Calculated properties

r2SCAN+rVV10 predicts that cubic perovskite cesium cadmium tribromide [Pm$\bar{3}$m, cubic] has a bulk modulus B$_{0}$ of 32 GPa.